rSCAN run on zinc-blende BeTe finished: computed min. direct gap = 4.005 eV [experiment: smallest direct gap 4.2 eV]
DFT (LDA) run on ScAgTe2 (space group P-4m2) finished: computed min. direct gap = 1.615 eV
DFT-r2SCAN run on RbLiSnCl6 (space group P312), at p = 4 GPa finished: computed band-gap energy = 3.5 eV
DFT-r2SCAN run on Sc6Co3InGa2 (space group Cmmm) (remark: doubtful) finished: ΔE_f = -0.5 eV per atom
PET-OMat-S (machine-learned potential) run on Mn2FeOsSi8 (space group I4/mmm) (remark: doubtful: the cell and its end members may not have kept one structure) finished: energy relative to the composition-weighted average of MnFeSi4 and MnOsSi4 in their P4/mmm forms = 16.30 meV atom⁻¹
DFT-PBEsol run on CuGeNO (space group Pmmn) (remark: without LO-TO splitting) finished: highest phonon wavenumber at q = 0 (without LO–TO splitting) = 908 1/cm
MACE-MPA-0 (machine-learned potential) run on Cr3WCu4Al4 (space group I4mm) finished: ΔE_f = -0.1 eV per atom
vdW-DF2 run on Nb2S5 (space group C2/c) finished: computed band-gap energy = 0.4 eV
DFT-PBEsol run on Sr6S5Se (space group C2/m) finished: ΔE_f = -2.2 eV per atom
DD-PBE0 run on HfS3 (space group P2_1/m), -4.5% strain along [010], no Poisson relaxation finished: computed band-gap energy = 1.3 eV [experiment: unstrained HfS3 (ZrSe3 type, P21/m): optical gap 2.8 eV (optical absorption)]
DFT-HSE06 run on GaAsSSe3 (space group P1) finished: ΔE_f = -0.3 eV per atom
DFT-HSE06 run on PtPd2Au (space group P4/mmm) finished: ΔE_f = 0.0 eV per atom
DFT-PBEsol run on ordered AgIn0.5Ga0.5Se0.5Te1.5 (space group P1), at p = 4 GPa (remark: without LO-TO splitting) finished: highest phonon wavenumber at q = 0 (without LO–TO splitting) = 244 1/cm
DFT-r2SCAN run on YSF (space group Pnma) finished: lowest ω_opt(Γ) (< 0 if imaginary) = 33.76 1/cm, average electronic part of the relative permittivity = 4.156, directionally averaged long-wavelength refractive index = 2.039
PET-OMAD-S (machine-learned potential) run on SrLaAgSe3 (space group Cmcm) finished: mean atomic volume = 27 Å3/atom
PET-OMat-S (machine-learned potential) run on ordered Ag2Si0.5Ge0.5S3 (space group Cm) finished: isotropic shear modulus μ (Hill approximation) = 15.46 GPa, E_VRH = 42.18 GPa, Poisson's ratio from the Hill-averaged bulk and shear moduli = 0.364, v_L (polycrystal) = 4.014 km s⁻¹, transverse sound velocity v_t of the polycrystalline aggregate = 1.855 km s⁻¹, θ_D from the mean sound velocity = 220.9 K
PET-OMat-S (machine-learned potential) run on AlIn2Se2S2 (space group C2/m) finished: isotropic shear modulus μ (Hill approximation) = 28.72 GPa, E_VRH = 71.56 GPa, maximum zone-centre vibrational frequency of the computational cell = 251.2 1/cm, energy relative to the composition-weighted average of In3Se2S2 and Al3Se2S2 in their C2/m forms = 36.58 meV atom⁻¹, Poisson's ratio from the Hill-averaged bulk and shear moduli = 0.246, v_L (polycrystal) = 4.145 km s⁻¹
PET-MAD-S 1.6 (machine-learned potential) run on Hf2WAg (space group P4/mmm) finished: mean atomic volume = 19 Å3/atom
PET-OMat-S (machine-learned potential) run on kesterite Ag2ZnSnTe4, ε_biax = +0.75% in the (001) plane finished: mean atomic volume = 33 Å3/atom
SevenNet-0 (machine-learned potential) run on Ag2MgGeSe2Te2 (space group C2), in the Ag2CdGeSe2Te2 lattice finished: lowest ω_opt(Γ) (< 0 if imaginary) = 28.82 1/cm
DFT-r2SCAN run on MgHf2Au3 (space group P4/mmm), at p = 2.5 GPa finished: mean atomic volume = 18 Å3/atom
GAM run on Sr3PbSe4 (space group Pmmm) finished: average electronic part of the relative permittivity = 6.620, directionally averaged long-wavelength refractive index = 2.573
r2SCAN-L run on YAgCu (space group I4mm) finished: electronic DOS in a window of about ±0.2 eV centered on the Fermi energy = 0.419 states/eV per atom, avg. Fermi velocity v_F = 5.591 10⁵ m/s
PET-OMAD-S (machine-learned potential) run on HgAsP (space group P3m1) finished: mean atomic volume = 23 Å3/atom
DFT-r2SCAN run on ordered AgSn0.5Ge0.5Cl3 (space group R3) (remark: without LO-TO splitting) finished: highest phonon wavenumber at q = 0 (without LO–TO splitting) = 292 1/cm
rev-vdW-DF2 run on PtCuAl (space group Ama2) finished: computed band-gap energy = 0.0 eV
HSE12 run on GeO2 (space group Pbca) finished: computed min. direct gap = 4.766 eV [experiment: GeO2 (rutile, P42/mnm): band gap 4.68 eV]
SevenNet-l3i5 (machine-learned potential) run on Mn2BiS (space group C2/m) finished: mean atomic volume = 18 Å3/atom
PET-OMAD-S (machine-learned potential) run on Ca4NPTe (space group Cmcm) finished: bulk modulus K = 54 GPa
PBEsol+U run on KNa4CuO2Se (space group P4/mmm) finished: electron effective mass m* = 0.51 mₑ
MACE-MPA-0 (machine-learned potential) run on GaAlNAs (space group Pmn21) finished: bulk modulus K = 78 GPa
rev-vdW-DF2 run on Pb2Cd3STe4 (space group R3m) finished: ΔE_f = -0.4 eV per atom